Simulation summary

Formula; Symmetry; Case; Functional; Cell volume per atom [A^3/atom]
ordered Sc0.75In0.25N; Cmmm; -; PET-MAD-S 1.6 (machine-learned potential); 11.7
zinc-blende BeTe; -; +0.5% (111) biaxial strain; DFT-PBEsol; 22.2
Pd3PtAg2S6; P-3m1; -; PET-OMat-S (machine-learned potential); 18.9
ordered Sc0.5Ga0.25Al0.25N; P4/mmm; +2.4% (001) biaxial strain; DFT-PBEsol; 10.5
TiAsH; F-43m; -; TM; 15.4
AgAuCuVTe4; P222; -; DFT (r2SCAN); 29.5
NbRuIr2; P4/mmm; -; SCAN; 14.4
ordered Mo0.5W0.5Se1.75S0.25; Cm; uniaxial [001] strain of -1.5%; vdW-DF2; 22.8
Fr2AgGaF6; Fm-3m; -0.75% (111) biaxial strain; DFT (r2SCAN); 17.5
Rh2InSn3; Fmm2; -; hybrid DFT (HSE06); 19.5
LiInSSe; I2_12_12_1; -; r2SCAN+D3(BJ); 24.0
Ti2Nb; I4/mmm; -; hybrid DFT (HSE06); 17.3
Ta3Nb4; I4/mmm; +1.5% (110) biaxial strain; HSEsol; 17.7
Nb3AlC2N2; P3m1; -; DFT (r2SCAN); 13.0
Ru2Si; Fm-3m; -; CHGNet 0.3.0 (machine-learned potential); 15.2
Mo2RhIr; Pmmm; -; DFT (r2SCAN); 14.6